Calculations on Cd3PbSTe3 [P3m1, No. 156] with LDA yield a volume of 33.2 Å³/atom.

Calculations on NbW4TiC6 (niobium tungsten titanium carbide) [P-6m2, No. 187] with AM05 yield a volume of 10.4 Å³/atom.